Q: What does B3PW91 give for rhombohedral Zn<sub>3</sub>InBiSe<sub>6</sub> [R3]?
A: The calculated VBM–CBM gap is 2.36 eV.

Task: estimate the optB88-vdW result for orthorhombic Lu<sub>5</sub>BiS<sub>4</sub> [Immm].
Answer: calculated VBM–CBM gap 0.00 eV

In the lab, Al2Cu (Al2Cu type, I4/mcm) shows a band gap of 0 eV (a metal, no gap).
Q: What does HSE06 give for trigonal Al<sub>2</sub>Cu [P-3m1]?
A: The calculated VBM–CBM gap is 0.00 eV.

Task: estimate the r2SCAN result for In3NP2 [P3m1].
Answer: calculated VBM–CBM gap 0.00 eV

Task: estimate the evGW0@r2SCAN result for monoclinic Bi<sub>3</sub>SbSe<sub>2</sub>Te<sub>4</sub> [Pm] (+2% biaxial strain in the (010) plane, other dimensions held).
Answer: calculated VBM–CBM gap 0.71 eV

Task: estimate the TASK result for monoclinic Ti<sub>2</sub>VSe<sub>6</sub> [C2/m] (on the lattice of Mo2VSe6).
Answer: calculated VBM–CBM gap 0.00 eV

Task: estimate the HSE06 result for Pb7S5Se2 [C2/m].
Answer: calculated VBM–CBM gap 0.84 eV

Task: estimate the HISS result for monoclinic MnFe<sub>3</sub>B<sub>4</sub> [C2/m].
Answer: calculated VBM–CBM gap 0.00 eV

Q: What does r2SCANh give for orthorhombic Ga<sub>3</sub>AlPAs<sub>3</sub> [Pmm2] (+1.5% uniaxial strain along [100])?
A: The calculated VBM–CBM gap is 1.92 eV.

Q: What does PBEsol+DMFT give for orthorhombic AlMnSb<sub>2</sub>O<sub>8</sub> [Cmmm]?
A: The calculated VBM–CBM gap is 1.67 eV.

Q: What does SCAN give for tetragonal HfGeSe [P4/nmm]?
A: The calculated VBM–CBM gap is 0.00 eV.

Q: What does vdW-DF-C09 give for LuSe5 [Cmcm] (at 3 GPa)?
A: The calculated VBM–CBM gap is 0.00 eV.

Task: estimate the LDA result for Au6InSb [Pmm2] (-1.5% uniaxial strain along [100]).
Answer: calculated VBM–CBM gap 0.00 eV

Q: What does HSE06+D3(BJ) give for trigonal Ti<sub>3</sub>S<sub>4</sub>Te<sub>2</sub> [P-3m1]?
A: The calculated VBM–CBM gap is 0.00 eV.

Q: What does DD-r2SCANH give for monoclinic C<sub>6</sub>H<sub>14</sub>O<sub>5</sub> [C2] (at 6 GPa)?
A: The calculated VBM–CBM gap is 9.91 eV.

Task: estimate the rev-vdW-DF2 result for SnGe2SSe5 [Cm] (remark: doubtful: the gap is so narrow that the bands may be crossed or inverted).
Answer: calculated VBM–CBM gap 0.05 eV

Q: What does HSE06 give for trigonal Sr<sub>2</sub>MgTe<sub>3</sub> [P-3m1] (P-3m1 order with 33% unlike pairs)?
A: The calculated VBM–CBM gap is 2.41 eV.

Q: What does optB86b-vdW give for monoclinic LiAuH<sub>2</sub>S<sub>2</sub> [Pm]?
A: The calculated VBM–CBM gap is 0.74 eV.

Task: estimate the HSE06 result for Mo2TiSe6 [P-31m].
Answer: calculated VBM–CBM gap 0.00 eV

Task: estimate the GW (G₀W₀@r2SCAN) result for rhombohedral Mo<sub>3</sub>S<sub>5</sub>Se [R3] (on the lattice of Sn3S5Se).
Answer: calculated VBM–CBM gap 0.95 eV

Task: estimate the optB86b-vdW result for tetragonal Mg<sub>2</sub>Cd<sub>3</sub>Se<sub>5</sub> [I-4m2].
Answer: calculated VBM–CBM gap 1.18 eV

Task: estimate the PBEsol result for orthorhombic Cd<sub>2</sub>ZnTe<sub>3</sub> [Immm].
Answer: calculated VBM–CBM gap 0.00 eV

Task: estimate the rev-vdW-DF2 result for Ta2Sn3S2Se8 [P3m1].
Answer: calculated VBM–CBM gap 0.00 eV

Task: estimate the HSE06+D3(BJ) result for triclinic Mo<sub>4</sub>S<sub>6</sub>TeSe [P1].
Answer: calculated VBM–CBM gap 1.32 eV